At the HISS level, O substituting for F (site 1 of 2) in In2TiF6 (C2/m) (1 in 18) (remark: doubtful) shows a calculated widest gap near the Fermi level of 1.207 eV. According to B3LYP, the point defect Ir(Si) (site 1 of 2) in SiO2 (silicon dioxide) (Ibam) (substituted fraction x = 1/12) has a calculated widest gap near the Fermi level of 2.689 eV, a calculated gap between filled and empty levels of 2.689 eV, a net spin moment of the cell of 1 μB and a largest spin moment on one atom of 0.630 μB. Measurements on undoped SiO2 (amorphous, fused silica) find a band gap of 9.0 eV (298 K). According to HISS, the point defect Al(Ga) (site 1 of 2) in alpha′-gallium sesquisulfide (Cc) (substituted fraction x = 1/16) has a calculated widest gap near the Fermi level of 3.534 eV and a calculated gap between filled and empty levels of 3.534 eV. In the lab, undoped Ga2S3 (Cc) shows a band gap of 3.2 eV. At the B3LYP level, Lu substituting for Gd (site 1 of 2) in Gd2O3 (Ia-3) (1 in 16) shows a calculated widest gap near the Fermi level of 5.439 eV, a calculated gap between filled and empty levels of 5.439 eV, a net spin moment of the cell of 105 μB and a largest spin moment on one atom of 6.914 μB. Measurements on undoped Gd2O3 (bixbyite, Ia-3) find a band gap of 5.3 eV.